paraelectric SbSI, neutral vacancy on the Sb sublattice, 24-atom simulation cell, with respect to the elemental phases by r²SCAN+D3(BJ) => E_form 2.75 eV
ordered Sn0.25Si0.25Ge0.5 (R3m), neutral vacancy on the Si sublattice, 28-atom simulation cell, with respect to the elemental phases by rSCAN (remark: doubtful: it includes the strain energy of another functional's geometry) => E_form 1.27 eV
ordered Sc0.5Al0.5N (R-3m), neutral native N interstitial, 32-atom simulation cell, with respect to the elemental phases by PET-MAD-S 1.6 (machine-learned potential) => E_form 3.41 eV
ordered GaAs0.5Sb0.5 (Pmm2), neutral vacancy on the Ga sublattice (next to 3 As and 1 Sb), 24-atom simulation cell, with respect to the elemental phases by PBE => E_form 2.45 eV
Ti2ZrC3 (P-3m1), neutral vacancy on the C sublattice (next to 6 Ti), 24-atom simulation cell, with respect to the elemental phases by SevenNet-l3i5 (machine-learned potential) => E_form 0.17 eV
ordered Ge0.125Si0.875 (R3), neutral vacancy on the Si sublattice (site 3 of 3), Si-rich case, periodic cell with 32 atoms by PBEsol => E_form 1.49 eV
ordered W0.5Mo0.5S1.75Te0.25 (Cm), neutral native Mo interstitial, 24-atom simulation cell, with respect to the elemental phases by optB86b-vdW (remark: doubtful: it includes the strain energy of another functional's geometry) => E_form 2.24 eV
Zr2HfS6, neutral vacancy on the Zr sublattice in a sheet, 27-atom simulation cell, with respect to the elemental phases by PBE (remark: doubtful: it includes the strain energy of another functional's geometry) => E_form 6.94 eV
InGa3Al2Sb6 (P3m1), neutral Ga vacancy (site 2 of 3), 36-atom cell, from the pure elements by r2SCAN (remark: doubtful) => E_form 2.50 eV
Mo2WNbS8 (Pmm2), neutral native W interstitial, 24-atom simulation cell, with respect to the elemental phases by PBE+D3(BJ) => E_form 1.00 eV
ordered Ge0.5Si0.5O2 (P2/c), neutral vacancy on the Si sublattice, 24-atom simulation cell, with respect to the elemental phases by PBE+D3 (remark: doubtful: it includes the strain energy of another functional's geometry) => E_form 13.32 eV
diamond cubic Si (Fd-3m), neutral Si vacancy, 32-atom cell, from the pure elements by modified Tersoff (force field) => E_form 2.82 eV; vs measured: Si (Fd-3m): vacancy formation energy 4 eV (single crystal, approximate value, deduced from VH4 complex concentration, quenching of hydrogen-doped samples)